Formula  Symmetry  Method  Reflectance trough wavelength [nm]  R_min at the reflectivity dip [%]
BaCaAl  I4mm  r2SCAN  480  44
BaCaPd2As2  P-3m1  r2SCAN  510  29
Sn₃SbTe₂  I4mm  r2SCAN+rVV10  530  69
SmRuGe  P4/nmm  r2SCAN  410  37
LaTeS  P4/nmm  r2SCAN+rVV10  460  20
La₄ReBr₅  C2/m  r2SCAN+rVV10  390  26
Ca₃Cu₂Si₄  C2/m  r2SCAN  420  36
MoRhPt₂  Pmm2  r2SCAN  630  68
TaIrAu  Imm2  r2SCAN  660  47
VOSe  P3m1  r2SCAN+rVV10  650  32
YPt2Cu2  I4/mmm  r2SCAN  410  48
DyCdGa  P6̄2m  r2SCAN  570  53
Ag₄Ga₂Al₃  P3m1  r2SCAN  440  78
Dy5Si3C  P63/mcm  r2SCAN  670  41
YTiC₂  P6₃/mmc  r2SCAN  480  26
GaAlBi2  R3m  r2SCAN+rVV10  470  38